Calculated properties

Compound  Symmetry  Theory  Formation energy [eV/atom]
YNi6Pd6  Immm  DFT-r2SCAN  -0.2
Cs2Zn3Se4  Ibam  r²SCAN+rVV10  -1.1
Sc2MnAl3  R-3m  DFT-r2SCAN  -0.5
Zn5Ga3  P4/mmm  DFT-r2SCAN  0.1
TiNiCuAl  F-43m  DFT-r2SCAN  -0.5
La3Mg3Ir2Au  P-62m  DFT-r2SCAN  -0.7
Ca6Zn2O  P21/c  DFT-r2SCAN  -0.8
La5Bi4Se  Immm  r²SCAN+rVV10  -1.5
GdAgSeS  P21  DFT-r2SCAN  -1.5
CuP2Se  Pbca  r²SCAN+rVV10  -0.2
RaNb2O6  P21/c  DFT-r2SCAN  -3.1
Sc2ZrGa  Pmma  DFT-r2SCAN  -0.3
K2TlCrI6  R-3  r²SCAN+U+rVV10  -1.0
Gd3MnAlS7  P63  DFT-r2SCAN  -1.9
PaU2O6  Immm  r²SCAN+U  -3.8
SrNiPdBi2  P21/m  DFT-r2SCAN  -0.5
MnAlCr2Se6  R3  DFT-r2SCAN  -0.8
Y3Ru2Rh  Cmmm  DFT-r2SCAN  -0.5
C12H18N6O  C2/c  r²SCAN+rVV10  -0.1
Sr2ScPd3As4  P-4m2  DFT-r2SCAN  -1.0
FeIr  I41/amd  DFT-r2SCAN  -0.1
MgCuAu2  P4/mmm  DFT-r2SCAN  -0.3
K2Hg(SO4)2  R-3m  DFT-r2SCAN  -1.6
Cs2PdSe8  I41/acd  r²SCAN+rVV10  -0.6
Mo2AlGe3  P1  DFT-r2SCAN  -0.2
HfNiPtIn  F-43m  DFT-r2SCAN  -0.7
CaCoGe2  Cmcm  DFT-r2SCAN  -0.4
LaZrNi4Ga2  P-6m2  DFT-r2SCAN  -0.5
Ni2InGe  P21/m  DFT-r2SCAN  -0.2
LaUMoO6  P-31c  r²SCAN+U  -3.1
NaRh2(P2O7)2  P-1  DFT-r2SCAN  -2.0
HfTi2TaN4  P2/m  DFT-r2SCAN  -1.7